Relaxed structures from a DFT study of interstitial Ga near the interface of amorphous HfO2 on amorphous InGaZn4O7

They can include metastable forms and reference structures, such as a clean host or a free molecule. Learned potentials proposed many of the starting structures, and made any amorphous part.

A periodic cell (Ga12Hf40In11O157Zn44, charge +3), relaxed in r2SCAN:
264
Lattice="11 0 0 0 11 0 0 0 26.5684" pbc="T T T"
O 4.371 8.579 0.162
O 10.963 7.069 0.528
O 2.935 6.436 0.664
In 1.456 2.461 0.833
O 6.775 8.908 0.906
O 9.717 9.441 0.87
Zn 7.283 7.039 1.019
Zn 0.175 10.714 1.039
O 6.149 5.493 1.326
Zn 5.89 1.736 1.401
Zn 2.809 8.316 1.412
O 1.265 4.42 1.476
In 7.984 10.467 1.526
O 5.146 10.922 1.536
O 1.809 9.883 1.673
Zn 4.398 5.982 1.952
O 10.848 1.493 2.053
Zn 10.191 7.883 2.106
Zn 3.316 -0.001 2.162
O 7.763 1.343 2.355
Zn 5.499 9.104 2.441
O 2.619 1.804 2.467
O 5.431 3.156 2.625
O 8.886 3.999 2.619
Zn 6.916 4.316 2.671
O 8.462 7.107 2.721
Ga 9.278 2.237 2.773
O 4.224 7.762 2.885
Zn 1.509 5.123 3.194
O 3.454 5.364 3.629
O 7.029 9.882 3.571
Zn 0.987 1.739 3.686
In 3.737 3.136 3.725
O 0.134 6.471 3.654
O 10.162 9.124 3.922
In 9.143 5.55 3.979
Zn 8.144 8.461 4.122
O 3.984 10.596 4.07
Zn 5.814 0.183 4.388
O 1.713 3.428 4.451
O 9.878 1.776 4.56
O 7.169 4.899 4.618
Ga 3.613 7.028 4.565
O 2.169 8.333 4.598
Ga 0.383 7.958 4.721
Zn 10.009 10.857 4.746
O 5.072 2.031 5.05
O 1.2 0.24 5.115
Ga 2.692 10.024 5.147
Zn 6.38 3.368 5.422
O 10.05 4.94 5.802
O 8.189 7.335 5.767
O 4.986 7.367 5.757
Zn 1.096 4.637 5.884
Zn 6.466 6.11 6.044
Zn 9.573 3.029 6.095
O 2.331 6.083 6.253
O 8.959 10.348 6.4
O 6.073 10.806 6.419
Ga 1.191 1.391 6.589
O 0.046 8.025 6.556
Zn 4.695 1.292 6.766
O 7.776 2.474 6.757
O 5.354 4.518 6.843
O 0.449 3.014 6.934
Zn 5.111 8.968 6.855
O 3.175 9.476 6.918
Ga 7.675 0.617 7.039
Zn 7.851 8.799 6.994
In 9.509 6.42 7.26
O 2.845 1.132 7.366
Zn 3.719 5.345 7.436
Zn 2.027 7.667 7.513
Ga 10.534 9.573 7.578
O 0.041 0.396 7.696
O 7.632 5.581 7.954
O 6.445 8.452 8.254
In 6.547 3.716 8.426
O 5.222 2.04 8.493
Ga 2.626 10.516 8.478
O 9.294 8.57 8.582
Zn 0.674 3.93 8.717
O 10.753 5.64 8.709
O 1.179 9.232 8.699
O 7.666 0.364 8.839
O 3.473 6.979 8.761
O 2.622 4.195 8.864
Zn 3.32 2.408 9.19
Ga 0.211 1.032 9.461
In 6.777 6.547 9.6
O 4.138 10.25 9.603
Zn 5.689 0.615 9.7
O 2.017 0.821 9.807
O 10.662 2.698 9.817
Zn 4.461 8.335 9.813
O 5.351 5.002 9.991
In 7.702 9.488 9.962
O 7.346 3.242 10.409
In 3.28 5.576 10.409
O 10.087 10.961 10.389
Zn 8.213 1.485 10.497
Ga 10.342 5.996 10.454
In 0.019 9.094 10.56
O 8.496 6.213 10.833
O 6.201 8.14 10.82
O 4.074 2.163 11.016
O 0.624 7.187 10.99
O 6.873 0.111 11.173
Zn 5.559 3.459 11.374
O 9.022 8.937 11.529
In 3.334 0.071 11.561
Zn 8.45 4.37 11.632
O 3.793 7.342 11.573
O 10.475 4.637 11.704
Zn 10.761 2.708 11.799
O 1.59 9.862 11.913
O 2.409 4.737 12.122
Zn 2.108 8.009 12.198
O 9.072 1.694 12.314
Zn 9.408 10.758 12.312
Zn 2.743 2.741 12.402
Zn 8.351 7.434 12.566
Ga 5.198 8.046 12.642
O 4.753 9.837 12.584
O 1.026 1.867 12.939
Zn 6.383 10.88 13.041
Zn 0.544 5.505 13.123
O 5.128 4.056 13.177
O 6.585 7.037 13.348
O 3.708 0.993 13.448
O 8.19 4.167 13.528
O 1.46 7.14 13.741
Zn 1.052 10.913 13.737
O 6.556 1.694 13.845
Zn 3.468 5.018 13.79
Ga 8.287 2.355 13.936
O 9.619 6.683 13.853
O 10.235 9.994 13.865
Zn 6.488 5.118 13.96
O 7.206 9.592 14.254
O 2.912 3.193 14.408
Zn 10.783 8.151 14.364
O 10.909 4.283 14.612
O 4.533 8.149 14.586
Zn 4.064 10.299 14.602
Hf 4.796 2.256 14.719
O 2.203 9.711 14.852
Hf 1.088 2.694 15.009
O 9.377 1.549 15.183
Hf 9.273 5.284 15.346
Hf 2.597 7.716 15.437
Hf 8.774 10.316 15.392
O 3.065 5.754 15.503
Hf 6.536 7.855 15.53
O 1.015 0.84 15.585
O 7.263 5.904 15.588
O 4.755 0.679 16.002
O 5.054 3.784 16.048
O 0.67 7.874 16.141
O 8.489 8.333 16.099
O 8.184 3.743 16.172
O 7.551 0.466 16.517
O 10.302 9.956 16.601
O 1.788 3.317 16.807
Hf 1.35 10.283 16.893
O 5.385 6.596 16.988
O 5.866 9.119 16.962
O 9.806 6.01 17.125
Hf 8.735 2.076 17.23
Hf 3.344 4.635 17.202
O 2.938 8.797 17.162
Hf 6.589 4.711 17.37
Hf 10.146 8.003 17.495
Hf 5.854 0.079 17.663
O 1.959 0.718 18.083
O 10.22 3.499 18.062
Hf 4.489 7.921 18.192
O 10.162 1.003 18.272
O 7.236 2.872 18.31
O 2.981 6.264 18.352
Hf 0.887 2.304 18.522
O 4.887 4.279 18.511
O 0.392 9.36 18.63
O 7.667 5.801 18.72
O 8.766 8.656 18.906
O 7.494 0.294 18.983
O 4.757 9.876 18.959
O 5.091 1.489 19.198
O 2.312 3.821 19.189
Hf 9.542 5.102 19.192
O 0.249 6.811 19.286
Hf 9.347 10.599 19.564
O 5.623 7.404 19.833
Hf 4.18 3.224 20.098
Hf 1.808 5.669 20.114
Hf 7.191 1.977 20.311
Hf 7.652 7.689 20.293
O 8.627 3.622 20.384
Hf 1.071 8.781 20.398
O 0.61 1.994 20.514
Hf 4.347 10.962 20.549
O 2.386 10.318 20.555
O 10.922 4.659 20.743
O 2.711 7.551 20.679
O 8.965 1.108 20.84
O 8.952 6.386 20.934
O 10.857 10.334 21.041
O 5.887 3.401 21.111
O 3.324 1.667 21.172
O 3.554 4.974 21.203
O 8.328 9.502 21.274
O 6.15 0.503 21.427
Hf 9.988 2.726 21.575
Hf 4.675 7.347 21.675
Hf 1.571 0.723 21.834
O 4.689 9.421 21.876
O 10.939 7.951 22.052
O 6.692 7.964 22.161
O 1.385 5.893 22.322
Hf 10.188 5.875 22.476
O 7.841 2.501 22.678
O 5.731 5.859 22.665
Hf 6.558 10.016 22.712
Hf 9.864 9.842 22.833
O 10.82 1.117 22.949
O 1.699 3.194 22.932
Hf 6.525 4.036 22.976
O 1.611 9.69 22.973
Hf 2.922 4.62 23.141
O 10.281 3.911 23.217
O 8.254 5.444 23.439
O 3.566 7.268 23.373
Hf 1.538 7.677 23.439
O 4.603 3.444 23.635
O 8.255 10.838 23.568
O 2.37 0.958 23.769
O 8.832 8.213 23.76
Hf 7.089 7.04 24.077
O 5.689 0.553 24.237
Hf 0.501 2.443 24.483
O 10.962 6.678 24.468
O 6.019 8.849 24.511
Hf 7.742 1.476 24.639
O 10.758 9.649 24.727
Hf 4.038 1.848 24.853
Zn 9.104 4.114 24.907
O 2.463 5.639 24.859
O 7.151 3.535 24.978
Hf 1.815 10.398 24.956
O 9.521 2.051 25.122
O 5.593 6.092 25.282
O 2.132 8.391 25.275
Hf 3.901 7.133 25.465
O 2.357 2.889 25.567
Hf 9.851 8.047 25.601
O 10.948 4.068 25.748
O 3.624 10.987 25.784
O 8.195 6.946 25.888
Hf 5.52 10.15 26.043
O 0.811 0.827 26.068
Zn 5.862 4.356 26.247
O 7.228 0.377 26.326
O 5.053 2.575 26.404
Hf 1.085 5.584 26.382

A periodic cell (Ga12Hf40In11O157Zn44, charge +3), relaxed in r2SCAN:
264
Lattice="11 0 0 0 11 0 0 0 26.5684" pbc="T T T"
O 4.388 8.672 0.123
O 2.925 6.549 0.639
O 10.936 7.174 0.556
In 1.397 2.6 0.802
O 6.795 9.038 0.849
O 9.697 9.562 0.836
Zn 0.157 10.829 1.024
Zn 7.279 7.159 1.052
O 6.118 5.615 1.302
Zn 2.786 8.451 1.307
Zn 5.879 1.87 1.385
O 5.144 0.05 1.506
O 1.306 4.554 1.491
In 7.983 10.601 1.519
O 1.799 10.004 1.667
Zn 4.356 6.061 1.917
O 10.789 1.644 1.987
Zn 3.303 0.154 2.068
Zn 10.08 7.994 2.099
O 7.727 1.498 2.325
Zn 5.53 9.232 2.37
O 2.554 1.926 2.454
O 5.346 3.313 2.573
Ga 9.234 2.431 2.721
O 8.832 4.194 2.664
Zn 6.868 4.444 2.657
O 8.375 7.292 2.774
O 4.254 7.902 2.789
Zn 1.446 5.246 3.234
O 7.008 10.006 3.542
Zn 0.903 1.925 3.659
In 3.666 3.282 3.683
O 3.406 5.547 3.673
O 0.047 6.518 3.69
O 10.186 9.249 3.842
O 3.968 10.663 3.986
In 8.994 5.747 4.108
Zn 5.777 0.311 4.29
Zn 8.132 8.665 4.313
Ga 3.723 7.252 4.439
O 9.879 1.954 4.475
O 1.67 3.566 4.469
Zn 9.994 0.009 4.629
O 7.023 4.984 4.604
Ga 0.348 8.033 4.647
O 2.163 8.38 4.624
O 1.168 0.375 5.044
O 5.016 2.116 4.969
Ga 2.627 10.144 4.987
Zn 6.29 3.462 5.407
O 8.158 7.306 5.714
O 4.969 7.465 5.769
Zn 0.908 4.622 5.945
O 9.927 4.999 5.905
O 8.733 10.634 6.037
Zn 9.446 3.087 6.053
Zn 6.464 6.171 6.104
O 10.874 8.164 6.442
O 5.887 10.873 6.382
Ga 1.139 1.356 6.618
Zn 4.649 1.461 6.697
O 7.649 2.531 6.742
O 2.037 5.939 6.701
Zn 5.744 8.962 6.652
Ga 7.49 0.671 6.946
O 5.323 4.55 6.901
O 2.717 9.753 6.885
O 0.275 2.894 6.971
In 9.377 6.609 7.33
O 2.838 1.39 7.404
Zn 3.673 5.297 7.446
Ga 0.988 9.237 7.367
Zn 9.296 9.802 7.622
O 0.262 0.011 7.714
O 7.633 5.529 8.012
In 6.587 3.667 8.428
Zn 1.596 6.752 8.433
O 6.342 8.321 8.367
Ga 2.975 10.772 8.442
O 5.29 1.971 8.466
O 7.991 0.137 8.652
Zn 0.622 3.799 8.744
O 10.831 5.664 8.728
O 9.299 8.325 8.801
O 2.549 4.147 8.994
O 3.528 6.758 9.014
O 1.353 8.654 9.02
Zn 3.413 2.484 9.239
Zn 4.596 8.294 9.433
Ga 0.291 0.795 9.484
O 4.293 10.223 9.565
In 6.758 6.418 9.677
O 2.092 0.667 9.833
O 10.68 2.46 9.782
Zn 5.601 0.77 9.948
In 7.523 9.32 9.942
O 5.428 4.793 10.071
Zn 8.384 1.305 10.358
O 7.421 3.036 10.366
O 10.126 10.813 10.427
Ga 10.273 5.828 10.495
In 10.831 8.847 10.521
In 3.427 5.374 10.605
O 8.453 6.057 10.905
O 6.007 7.946 10.873
O 4.209 1.991 10.979
O 6.928 0.027 11.084
O 0.514 6.996 11.152
Zn 5.704 3.294 11.459
O 8.865 8.846 11.55
In 3.26 10.862 11.608
Zn 8.434 4.175 11.654
O 10.439 4.431 11.679
Zn 10.801 2.53 11.795
O 1.538 9.669 11.899
O 2.318 4.462 12.117
O 3.731 6.816 12.173
Zn 2.08 7.856 12.219
O 9.084 1.57 12.301
Zn 9.341 10.62 12.325
Zn 2.822 2.564 12.451
O 4.749 9.71 12.526
Zn 8.308 7.334 12.624
Ga 5.148 7.913 12.685
O 1.07 1.708 12.939
Zn 6.36 10.785 12.992
Zn 0.503 5.409 13.097
O 5.131 3.978 13.168
O 3.76 0.911 13.414
O 6.562 6.974 13.435
O 8.159 4.063 13.549
Zn 3.45 5.06 13.675
Zn 1 10.808 13.748
O 6.545 1.617 13.763
O 1.397 7.042 13.811
Ga 8.291 2.243 13.916
O 9.603 6.581 13.859
O 10.206 9.897 13.879
Zn 6.469 5.039 14.021
O 7.205 9.564 14.25
O 2.962 3.133 14.431
Zn 10.754 8.057 14.395
O 10.906 4.181 14.595
Hf 4.827 2.229 14.721
O 4.544 8.201 14.681
Zn 4.075 10.246 14.662
O 2.193 9.666 14.841
Hf 1.131 2.636 14.998
O 9.363 1.477 15.192
Hf 9.28 5.192 15.358
Hf 2.589 7.678 15.448
Hf 8.763 10.281 15.406
O 3.123 5.724 15.456
O 1.008 0.797 15.594
O 7.283 5.858 15.622
Hf 6.534 7.816 15.562
O 4.747 0.658 16.011
O 5.117 3.751 16.039
O 8.487 8.301 16.11
O 8.182 3.686 16.196
O 0.675 7.884 16.184
O 7.517 0.455 16.501
O 10.282 9.941 16.636
O 1.794 3.297 16.796
Hf 1.338 10.253 16.904
O 5.395 6.589 17.002
O 5.89 9.108 17.004
O 9.817 5.981 17.101
Hf 3.361 4.617 17.155
O 2.94 8.799 17.165
Hf 8.713 2.028 17.262
Hf 6.61 4.711 17.391
Hf 10.139 7.977 17.513
Hf 5.849 0.074 17.67
O 1.956 0.696 18.088
O 10.22 3.487 18.082
Hf 4.485 7.93 18.196
O 10.184 0.997 18.273
O 2.96 6.25 18.285
O 7.256 2.91 18.353
Hf 0.898 2.3 18.51
O 4.886 4.288 18.494
O 7.693 5.839 18.728
O 0.392 9.343 18.662
O 8.761 8.684 18.908
O 7.533 0.364 18.955
O 4.753 9.886 18.974
O 5.093 1.51 19.192
O 2.316 3.828 19.177
Hf 9.569 5.111 19.183
O 0.214 6.772 19.244
Hf 9.36 10.616 19.572
O 5.63 7.412 19.829
Hf 4.181 3.254 20.092
Hf 1.82 5.69 20.066
Hf 7.21 2.024 20.33
Hf 7.658 7.694 20.277
O 8.637 3.671 20.414
Hf 1.104 8.832 20.423
Hf 4.362 0.004 20.548
O 0.626 2.026 20.511
O 2.748 7.581 20.582
O 2.401 10.358 20.563
O 8.988 1.149 20.84
O 10.942 4.68 20.754
O 8.973 6.419 20.934
O 10.876 10.385 21.048
O 5.888 3.449 21.104
O 3.336 1.703 21.178
O 3.541 5.007 21.185
O 8.339 9.544 21.273
O 6.17 0.538 21.414
Hf 10.012 2.769 21.572
Hf 4.678 7.404 21.663
Hf 1.582 0.768 21.833
O 4.708 9.466 21.873
O 6.705 7.999 22.143
O 10.94 8.01 22.066
O 1.39 5.976 22.31
Hf 10.204 5.914 22.459
O 7.829 2.55 22.666
O 5.713 5.914 22.656
Hf 6.59 10.048 22.691
Hf 9.868 9.908 22.831
O 1.699 3.268 22.92
O 10.831 1.169 22.953
Hf 6.523 4.1 22.963
O 1.638 9.739 22.974
Hf 2.919 4.694 23.131
O 10.285 3.963 23.227
O 8.259 5.511 23.432
O 3.547 7.354 23.354
Hf 1.511 7.733 23.477
O 4.6 3.516 23.62
O 8.262 10.907 23.56
O 2.371 1.031 23.762
O 8.815 8.299 23.774
Hf 7.097 7.099 24.076
O 5.689 0.629 24.231
Hf 0.509 2.512 24.471
O 10.94 6.737 24.499
O 6.022 8.916 24.485
Hf 7.747 1.554 24.618
O 10.776 9.699 24.711
Hf 4.037 1.929 24.843
O 2.441 5.738 24.845
Zn 9.114 4.182 24.914
O 7.155 3.613 24.966
Hf 1.819 10.476 24.952
O 9.525 2.131 25.114
O 5.585 6.161 25.257
O 2.126 8.468 25.303
Hf 3.911 7.219 25.436
O 2.361 2.967 25.551
Hf 9.825 8.134 25.614
O 3.623 0.07 25.783
O 10.968 4.13 25.785
O 8.178 7.017 25.901
O 0.811 0.908 26.046
Hf 5.54 10.245 26.003
Zn 5.868 4.448 26.235
O 7.234 0.481 26.309
O 5.051 2.675 26.382
Hf 1.07 5.701 26.387

A periodic cell (Ga12Hf40In11O157Zn44, charge +3), relaxed in r2SCAN:
264
Lattice="11 0 0 0 11 0 0 0 26.5684" pbc="T T T"
O 4.383 8.579 0.114
O 10.98 7.07 0.538
O 2.946 6.426 0.635
In 1.484 2.457 0.844
O 6.786 8.903 0.886
O 9.726 9.436 0.885
Zn 7.286 7.033 1.023
Zn 0.173 10.722 1.038
O 6.158 5.477 1.341
Zn 2.803 8.328 1.321
Zn 5.873 1.747 1.429
O 1.282 4.421 1.463
In 7.989 10.467 1.52
O 5.155 10.926 1.516
O 1.815 9.884 1.649
Zn 4.384 5.943 1.914
O 10.855 1.489 2.06
Zn 10.231 7.89 2.126
Zn 3.323 10.989 2.164
O 7.754 1.343 2.353
Zn 5.521 9.128 2.423
O 2.624 1.796 2.489
O 8.884 3.984 2.607
O 5.418 3.142 2.691
Zn 6.908 4.297 2.691
O 8.487 7.097 2.723
Ga 9.277 2.222 2.779
O 4.245 7.77 2.796
Zn 1.502 5.11 3.19
O 3.434 5.382 3.633
O 7.056 9.865 3.553
Zn 0.984 1.722 3.702
O 0.152 6.461 3.68
In 3.719 3.115 3.785
O 10.211 9.108 3.932
In 9.145 5.528 3.959
O 4.017 10.538 4.031
Zn 8.202 8.458 4.121
Zn 5.834 0.17 4.388
Ga 3.66 7.09 4.431
O 1.681 3.438 4.454
O 9.87 1.774 4.569
O 7.172 4.849 4.637
O 2.206 8.311 4.69
Ga 0.414 7.933 4.772
Zn 10.038 10.845 4.769
O 1.242 0.244 5.138
O 5.023 1.975 5.114
Ga 2.757 10.027 5.188
Zn 6.336 3.321 5.444
O 9.954 5.006 5.837
O 4.906 7.223 5.751
O 7.992 7.468 5.83
Zn 0.968 4.619 5.872
Zn 6.462 6.055 6.045
Zn 9.538 3.074 6.088
O 8.982 10.334 6.404
O 6.284 10.829 6.356
O 2.108 5.988 6.515
Ga 1.175 1.39 6.621
O 10.916 8.01 6.56
Zn 7.169 9.043 6.65
Zn 4.701 1.078 6.805
O 7.786 2.525 6.796
O 0.382 3.003 6.943
O 5.325 4.488 6.864
O 3.346 9.7 6.934
Ga 7.797 0.679 7.067
In 9.368 6.564 7.275
Zn 4.514 8.192 7.349
O 2.821 1.222 7.429
Zn 3.623 5.184 7.361
Ga 10.393 9.578 7.555
O 0.04 0.372 7.724
Zn 1.547 7.289 7.906
O 7.615 5.553 7.964
O 6.316 8.352 8.272
In 6.537 3.685 8.44
O 5.238 1.986 8.48
Ga 2.59 10.492 8.493
O 10.855 5.813 8.646
Zn 0.659 3.988 8.69
O 9.357 8.557 8.742
O 1.167 9.168 8.668
O 7.7 0.355 8.85
O 3.487 7.078 8.768
O 2.617 4.205 8.912
Zn 3.314 2.381 9.162
Ga 0.195 1.054 9.469
In 6.76 6.559 9.593
Zn 5.683 0.6 9.723
O 4.104 10.273 9.66
O 1.984 0.786 9.829
O 10.684 2.741 9.803
In 7.721 9.467 9.945
O 5.364 4.996 10.005
Zn 4.463 8.411 10.008
O 10.073 0.005 10.422
O 7.346 3.225 10.423
In 3.333 5.572 10.422
Ga 10.356 6.03 10.426
Zn 8.213 1.46 10.52
In 10.967 9.102 10.512
O 8.51 6.218 10.8
O 0.658 7.207 10.947
O 6.241 8.136 10.877
O 4.053 2.179 11.006
O 6.869 0.089 11.175
Zn 5.566 3.431 11.387
In 3.293 0.088 11.578
Zn 8.459 4.38 11.617
O 3.796 7.33 11.62
O 9.021 8.959 11.566
O 10.486 4.66 11.669
Zn 10.76 2.722 11.791
O 1.554 9.864 11.916
O 2.416 4.755 12.129
Zn 2.081 8.023 12.187
O 9.081 1.705 12.329
Zn 9.424 10.764 12.34
Zn 2.737 2.761 12.395
Zn 8.339 7.441 12.554
O 4.734 9.832 12.591
Ga 5.202 8.049 12.705
O 1.028 1.873 12.932
Zn 6.381 10.868 13.043
Zn 0.562 5.497 13.103
O 5.13 4.053 13.182
O 3.717 1.003 13.45
O 6.595 7.032 13.376
O 8.191 4.169 13.516
O 1.454 7.139 13.735
Zn 1.044 10.907 13.735
O 6.558 1.692 13.844
Zn 3.471 5.019 13.798
O 9.613 6.679 13.836
Ga 8.288 2.357 13.944
O 10.232 9.995 13.903
Zn 6.489 5.113 13.965
O 7.194 9.598 14.283
O 2.913 3.195 14.408
Zn 10.771 8.141 14.356
O 10.915 4.275 14.588
O 4.542 8.148 14.606
Zn 4.065 10.312 14.607
Hf 4.8 2.261 14.719
O 2.211 9.715 14.845
Hf 1.09 2.688 15.007
O 9.381 1.55 15.192
Hf 9.272 5.274 15.318
Hf 2.596 7.72 15.425
Hf 8.779 10.308 15.421
O 3.065 5.758 15.508
Hf 6.552 7.853 15.55
O 1.012 0.833 15.584
O 7.265 5.898 15.596
O 4.758 0.684 16.007
O 5.056 3.791 16.051
O 0.669 7.896 16.13
O 8.5 8.325 16.108
O 8.18 3.735 16.158
O 7.553 0.471 16.533
O 10.292 9.96 16.662
O 1.794 3.31 16.806
Hf 1.348 10.268 16.888
O 5.393 6.6 16.996
O 5.879 9.12 16.984
O 9.801 5.996 17.089
O 2.949 8.794 17.145
Hf 8.741 2.083 17.23
Hf 3.344 4.637 17.203
Hf 6.597 4.72 17.368
Hf 10.17 7.972 17.513
Hf 5.852 0.082 17.668
O 1.951 0.702 18.087
O 10.229 3.498 18.052
Hf 4.489 7.928 18.192
O 10.16 1.008 18.293
O 7.246 2.885 18.314
O 2.976 6.268 18.357
Hf 0.89 2.296 18.521
O 4.893 4.293 18.51
O 0.468 9.29 18.638
O 7.684 5.824 18.718
O 8.792 8.654 18.916
O 7.485 0.296 18.999
O 4.74 9.888 18.966
O 5.099 1.501 19.202
O 2.314 3.825 19.185
Hf 9.564 5.106 19.177
O 0.197 6.716 19.222
Hf 9.331 10.606 19.574
O 5.62 7.4 19.83
Hf 4.187 3.24 20.093
Hf 1.796 5.671 20.103
Hf 7.197 1.994 20.315
Hf 7.658 7.668 20.273
O 8.634 3.625 20.387
Hf 1.109 8.84 20.439
O 0.611 2.006 20.515
O 2.402 10.36 20.596
Hf 4.368 10.984 20.562
O 2.703 7.551 20.683
O 10.922 4.653 20.758
O 8.961 1.115 20.852
O 8.953 6.379 20.938
O 10.852 10.356 21.041
O 5.892 3.418 21.113
O 3.342 1.695 21.179
O 3.541 4.965 21.21
O 8.325 9.504 21.278
O 6.162 0.518 21.441
Hf 9.987 2.735 21.579
Hf 4.684 7.346 21.675
Hf 1.583 0.779 21.857
O 4.718 9.421 21.862
O 10.947 7.945 22.045
O 6.709 7.941 22.146
O 1.384 5.883 22.326
Hf 10.185 5.874 22.474
O 7.84 2.513 22.683
O 5.716 5.862 22.682
Hf 6.601 9.994 22.679
Hf 9.892 9.849 22.846
O 1.671 3.139 22.905
O 10.821 1.113 22.971
Hf 6.514 4.04 22.983
O 1.572 9.688 22.977
Hf 2.89 4.575 23.128
O 10.275 3.914 23.229
O 8.248 5.443 23.439
O 3.573 7.322 23.372
Hf 1.538 7.665 23.443
O 4.589 3.441 23.639
O 8.27 10.842 23.562
O 2.41 0.939 23.775
O 8.846 8.215 23.765
Hf 7.103 7.045 24.081
O 5.69 0.581 24.259
Hf 0.472 2.447 24.506
O 10.964 6.68 24.476
O 6.054 8.865 24.487
Hf 7.74 1.473 24.632
O 2.458 5.647 24.823
O 10.752 9.665 24.754
Hf 4.045 1.847 24.87
Zn 9.088 4.125 24.913
O 7.141 3.53 24.983
Hf 1.817 10.398 24.961
O 9.512 2.058 25.143
O 5.612 6.096 25.293
O 2.121 8.389 25.285
Hf 3.914 7.125 25.437
O 2.342 2.909 25.554
Hf 9.858 8.049 25.615
O 10.929 4.084 25.75
O 3.624 10.992 25.801
O 8.208 6.938 25.894
Hf 5.534 10.158 26.024
O 0.818 0.838 26.071
O 7.248 0.368 26.316
Zn 5.87 4.356 26.253
O 5.031 2.594 26.441
Hf 1.088 5.584 26.366
